{"compound": "cubic TiSiO₄", "space_group": "F4̄3m", "method": "DFT-PBE", "Debye temperature ΘD from the average sound velocity [K]": 458.1}
{"compound": "tetragonal KAgMnS₂", "space_group": "I4̄m2", "method": "DFT-PBEsol", "remark": "not the ground state", "Debye temperature ΘD from the average sound velocity [K]": 217.2}
{"compound": "trigonal LiAg₂", "space_group": "P3̄m1", "method": "optB88-vdW", "Debye temperature ΘD from the average sound velocity [K]": 221.8}
{"compound": "CdSnAs2", "space_group": "P-4m2", "method": "SevenNet-l3i5 (machine-learned potential)", "Debye temperature ΘD from the average sound velocity [K]": 189.6, "experimental value": "CdSnAs2 (I-42d): Debye temperature = 234 K (from lattice thermal conductivity and specific heat near 4 K)"}
{"compound": "hexagonal SiSn", "space_group": "P6₃/mmc", "method": "DFT (r2SCAN)", "Debye temperature ΘD from the average sound velocity [K]": 261.5}
{"compound": "trigonal PtSeTe", "space_group": "P3m1", "method": "rev-vdW-DF2", "Debye temperature ΘD from the average sound velocity [K]": 217.4}
{"compound": "In2Al3As5", "space_group": "R3m", "method": "PET-OMat-S (machine-learned potential)", "Debye temperature ΘD from the average sound velocity [K]": 303.0}
{"compound": "trigonal Zn₃SeTe₂", "space_group": "P3m1", "method": "DFT-PBE", "Debye temperature ΘD from the average sound velocity [K]": 231.5}
{"compound": "orthorhombic Mo₂P₃F₃", "space_group": "Cmmm", "method": "DFT-PBE", "Debye temperature ΘD from the average sound velocity [K]": 415.9}
{"compound": "w-BN", "space_group": "P6₃mc", "method": "revPBE+D3(BJ)", "Debye temperature ΘD from the average sound velocity [K]": 1936, "experimental value": "Debye temperature = 1400 K (wurtzite, 300 K)"}
{"compound": "Ge-II", "method": "PET-MAD-S 1.6 (machine-learned potential)", "Debye temperature ΘD from the average sound velocity [K]": 296.7, "experimental value": "Ge (diamond cubic, Fd-3m): Debye temperature = 378 K (calorimetric, from low-temperature heat capacity)"}
{"compound": "orthorhombic InGa₂As₂Sb", "space_group": "Imm2", "method": "DFT (r2SCAN)", "remark": "doubtful", "Debye temperature ΘD from the average sound velocity [K]": 278.7}